First-principles data

| Crystal | System | Functional | Si-F distance at the transition state (a bond that the reaction forms) [Å] | O-H distance at the transition state (a bond that the reaction forms) [Å] | Scissile F–H bond length in the transition structure [Å] | Lower-bound value of the transition structure's imaginary frequency [1/cm] |
|---|---|---|---|---|---|---|
| hydrogen-passivated Si(100)-2×1 surface with one hydrogen atom on each dimer atom | etch step (*O)(*Si)(*SiH)SiF + HF(g) → (*Si)(*SiH)SiF2···*OH (HF adding across the Si-O back bond; O inserted in one of its back bonds), 1.18 nm² cell | r2SCAN+rVV10 | 1.98 | 1.11 | 1.28 | 592 |